Simulation summary

BEEF-vdW gives HfZrSn2S8 (space group P2/m) an average volume per atom of 25.2 Å³ per atom. r2SCAN predicts that MgCdTe2 (space group P4/mmm) (remark: doubtful: two programs disagree under PBEsol) has an optical constant k at λ = 193 nm of 2.312. r2SCAN gives a Mg substitutional on Bi (site 2 of 4) in tetragonal SrLa2Bi9 (space group P4/mmm, tetragonal) (1 out of 18) a substitution energy E_sub of -0.15 eV. HSE06 gives monoclinic Ag2ZnSnO4 (space group Pc, monoclinic) an average volume per atom of 15.3 Å³ per atom. r2SCAN+rVV10 gives a neutral Se vacancy (site 3 of 10) in monoclinic Nb4WSe10 (space group Cm, monoclinic) (45 atoms per supercell, pure elements as reference) an E_form of 3.86 eV. r2SCAN predicts that orthorhombic LaLu2NiAl3Ge2 (space group Amm2, orthorhombic) has an average volume per atom of 19.5 Å³ per atom. HSE03 predicts that a (110) film of radium telluride (approximately 13 Å thick, with Ba on the outermost Ra sites) has an electron affinity of 2.45 eV. rev-vdW-DF2 gives the (11-20) face of trigonal Rb2KAt3 (space group P-3m1, trigonal) (thickness t = 5.2 Å) an E_vac − E_VBM of 5.32 eV.